Simulation summary

yttrium zirconium nitride (Y<sub>5</sub>Zr<sub>3</sub>N<sub>8</sub>) (R-3m, #166), neutral point defect V<sub>Y</sub> (site 2 of 3), 32 atoms per supercell, pure elements as reference by vdW-DF2 (remark: doubtful: it includes the strain energy of another functional's geometry) => E<sub>f</sub> 3.6 eV
GaIn<sub>3</sub>TeS<sub>3</sub> (Pm, #6), neutral point defect In<sub>Ga</sub>, 32 atoms per supercell, pure elements as reference by r²SCAN => E<sub>f</sub> -0.2 eV
Fe<sub>2</sub>YGeP (I4mm, #107), neutral point defect Fe<sub>P</sub>, 25 atoms per supercell, pure elements as reference by r²SCAN (remark: doubtful: the cells may be in different spin or electronic states, so their differences needn't come from the stated change) => E<sub>f</sub> 2.5 eV
Tl2InBiBr6 (R3), neutral O interstitial, 30-atom cell, from the pure elements by GGA-PBEsol => E<sub>f</sub> -1.2 eV